Ga1 In1 Sr1 Te4 in I222, no. 23, element: Sr
functional: r2SCAN, harmonic
lowest zone-center optical phonon frequency (r2SCAN, negative if imaginary): 40 1/cm
r2SCAN wavenumber of the highest optical mode at Γ excluding the non-analytical term: 214 1/cm
lowest r2SCAN phonon frequency at zone-boundary points q = G/2 (negative if imaginary): 31 1/cm
phonon cutoff frequency from r2SCAN: 218 1/cm
average phonon frequency (r2SCAN): 104 1/cm
high-to-low edge ratio of the lowest-lying vibrational band gap at the r2SCAN level (1 if no gap opens): 1.06

Ba1 H1 Rb3 Te2 in I4mm, no. 107, element: Ba
functional: r2SCAN, harmonic
lowest zone-center optical phonon frequency (r2SCAN, negative if imaginary): 40 1/cm
r2SCAN wavenumber of the highest optical mode at Γ excluding the non-analytical term: 733 1/cm
lowest r2SCAN phonon frequency at zone-boundary points q = G/2 (negative if imaginary): 23 1/cm
r²SCAN minimum phonon frequency (negative if imaginary, otherwise set to 0): 0 1/cm
phonon cutoff frequency from r2SCAN: 787 1/cm
average phonon frequency (r2SCAN): 164 1/cm